compound, symmetry, system, theory, remark, result
Cs3Nb2Cl9, "P6_3/mmc, No. 194", "(0001)-oriented surface, Cs termination above 3 Cl", r2SCAN+rVV10, -, directionally averaged tensile surface stress 0.1 N/m
Cu2ZrTe2S, C2/m, "(100) surface, ending in Cu over TeS, from the bulk band edges", r2SCAN meta-GGA, -, E_vac − E_CBM 4.1 eV
Ce3CI5, "P-1, No. 2", "(011)-oriented surface, I termination above I, I, Ce, Ce and CeI", r2SCAN meta-GGA, -, directionally averaged tensile surface stress 0.0 N/m
m-hafnium oxide, -, defect pair of a substitutional aluminum impurity at the hafnium site and fluorine in an interstitial position, HSE06 hybrid DFT, Al_Hf–F_i(0) can rearrange into a lower defect; Al_Hf–F_i can rearrange into a lower defect; shallow levels aren't counted, highest stable charge state q_max 0 e
Sr3Sc2O6, "I4/mmm, No. 139", "strontium interstitial, under the most favorable growth conditions for the defect", r2SCAN with HSE06 band edges, further charges may be stable, ΔH_f (E_F = E_VBM + E_g/2) -0.31 eV
CdxZn1−xTe (x = 0.743), "F-43m, No. 216", random mixed crystal, r2SCAN+rVV10, -, cell volume per atom 33 Å³/atom
La4MgCo, "F-43m, No. 216", "(110)-oriented surface, 2 La (out of 5 La) termination above Co, 3 La (out of 5 La) and Mg", r2SCAN meta-GGA, -, γ_surf 0.9 J/m²
CuAu-I ordered InGaAs2, -, "defect pair of a substitutional silicon impurity at the gallium site and a vacant indium site, chemically ordered alloy", HSE06 hybrid DFT, Si_Ga–v_In(-1) can rearrange into a lower defect; Si_Ga–v_In can rearrange into a lower defect; v_In can rearrange into a lower defect, pairing energy (energy released on pairing) for Fermi level in the middle of the gap 0.52 eV
CaAcAgTe3, P21/m, Zr on Ac's site, r2SCAN+rVV10 with HSE06 band edges, -, number of unpaired electrons in the +1 charge state 0.00; number of unpaired electrons in the 0 charge state 1
Mg4Sb2O9, "P-3c1, No. 165", "substitutional nitrogen impurity at the oxygen site, 6f site at (0.29, 0, 0.25)", r2SCAN with HSE06 band edges, -, ε(+1/0) − E_v 1.04 eV; E_c − ε(+1/0) 3.78 eV; ε(0/-1) − E_v 2.60 eV; E_c − ε(0/-1) 2.22 eV
InGa2N3, "Cmc2_1, No. 36", "(110)-oriented surface, InGaN termination above N, from the bulk band edges", r2SCAN meta-GGA, -, ionisation energy 5.6 eV
Ti3NbN4, Pm-3m, dilute Al solute, r2SCAN meta-GGA, it replaces Nb, solution energy E_sol at solute saturation 0.34 eV; volume change -5.2 Å³ per solute atom
Cd7ZnTe8, "F-43m, No. 216", "neutral vacant cadmium site, Wyckoff position 4a at (0, 0, 0), Cd-rich limit", r2SCAN+rVV10, -, unrelaxed defect formation energy 3.20 eV; change in total magnetization 0.0 μB
HfSiO4, -, "Fe migration by the interstitial mechanism, zircon-type, charge +3, unpaired electrons: 5", CCSD(T) embedded in RPA+, this method missed its lab check, activation energy for migration along [0 0 1] 0.45 eV
Cu2ZnGeTeS3, Cm, "(20-1) surface, ending in Cu2TeS over Zn, from the bulk band edges", HSE06 hybrid DFT, -, E_vac − E_CBM 4.5 eV
alpha-lithium orthoborate, -, "vacant oxygen site, site multiplicity 4, Wyckoff letter e, coordinates 0.47 0.14 0.4", r2SCAN with HSE06 band edges, -, ε(-1/-2) − E_v 6.92 eV; E_c − ε(-1/-2) 0.35 eV
molybdenite (molybdenum disulfide), "P6_3/mmc, No. 194", defect pair of a substitutional carbon impurity at the sulfur site and a substitutional oxygen impurity at the sulfur site, r2SCAN meta-GGA, C_S–O_S(-1) has its parts in two layers; at or just beyond a band edge in HSE06, ε(-1/-2) − E_v 1.09 eV
MnCrO4 (manganese chromate), "Cmcm, No. 63", "(112)-oriented surface, O termination above O, O and CrO, from the bulk band edges", r2SCAN+U, -, ionisation energy 6.5 eV
orthorhombic zinc monoarsenide, -, substitutional oxygen impurity at the arsenic site, DD-RSH-CAM, -, ε(+1/-1) − E_v 0.38 eV; E_c − ε(+1/-1) 0.48 eV
YPt5Al2, "I4/mmm, No. 139", "(103)-oriented surface, Pt termination above Al and, on the other side, Pt termination above Pt and Al", r2SCAN meta-GGA, -, mean surface energy γ 1.95 J/m²; mean direction-averaged surface stress (tensile positive) 1.8 N/m
K2(OH)Br, "P2_1/m, No. 11", hydrogen interstitial, r2SCAN with HSE06 band edges, -, number of unpaired electrons in the +1 charge state 0.00; number of unpaired electrons in the 0 charge state 1; number of unpaired electrons in the -1 charge state 0.00
Sr2ZnO3, "Pnma, No. 62", "neutral vacant zinc site, Zn-rich limit", r2SCAN meta-GGA, -, formation energy E_f 5.0 eV
CaY2O4, "Fd-3m, No. 227", "(111)-oriented surface, half a layer of Y termination above Ca, from the bulk band edges", HSE06 hybrid DFT, -, E_vac − E_CBM -1.7 eV
P2S7, P21/c, "P vacancy, site 4e at 0.34 0.71 0.82", HSE06 hybrid DFT, "From another starting structure this defect rearranged the whole cell, so a lower form exists, its energies are upper limits, and its levels may be wrong", ε(+1/0) − E_v 1.52 eV; E_c − ε(+1/0) 1.44 eV; ε(0/-1) − E_v 1.57 eV; E_c − ε(0/-1) 1.39 eV